First-principles data

compound  case  functional  remark  Ru 3d5/2 core-level binding energy relative to EF (calibrated against one experimental peak) [eV]  EB(Ru 3d5/2) − EB(substrate Ru 3d5/2) [eV]
bare Ru(0001)  surface Ru atom (bonded to 9 Ru, and to 2 C of the adsorbate; level with the adsorbate-free surface's top heavy atom; one of 3 alike) beside intact adsorbed NiCp2, coverage 0.99 per nm²  RPBE ΔSCF on r2SCAN+rVV10 geometries  its lab check passed, but had no case like this; partly dissociated, with a bond stretched by over 18%  279.72  -0.28